Calculated properties

crystal & space group & system & method & summed spin population Σρ(Ga) [electrons] & summed spin population Σρ(P) [electrons] & summed spin population Σρ(Si) [electrons] \\
\hline
zinc-blende GaP & F-43m & Si on Ga's site next to a vacancy of Ga, charge 0, spin 1, about Cs symmetry & r2SCAN on HSE06 geometries & 0.16 & 1.84 & 0.00 \\